Computed values

Compound, Symmetry, System, Theory, Result
tetragonal CuSrO2, -, -, PBEsol+D3(BJ), density of states N(E) averaged over approximately EF ± 0.2 eV 0.179 states/eV per atom; avg. Fermi velocity vF 6.698 10⁵ m/s
Ag2Zn4La, "I4/mmm, no. 139", -, HSE06, calculated band gap Eg 0.00 eV
ordered HgS0.25Te0.75, "Cm, no. 8", -, r2SCAN, avg. distance from Te to its 4 NNs 2.831 Å
Bi3AgO6, "P2/m, no. 10", -, r2SCAN, average volume per atom 15.3 Å^3/atom
MgBaB2O5, "C2, no. 5", -1% biaxial strain in the (100) plane, HSE06, longest Ba bond length in the first coordination shell 3.044 Å; out-of-plane strain normal to (100) 0.725 %
RbNaTeCl6, P312, -3.6% uniaxial strain along [1-100], PET-OMat-S (machine-learned potential), energy relative to the unstrained structure 1.381 meV atom⁻¹; tension-positive uniaxial stress -0.349 GPa
Hf2SnTe3H6, Cm, -, TM, average volume per atom 14.3 Å^3/atom
ordered In0.4Al0.6As0.8Sb0.2, "R3m, no. 160", -, SevenNet-l3i5 (machine-learned potential), frequency of the lowest Γ-point optical mode (negative values denote imaginary frequencies) 33.63 cm^-1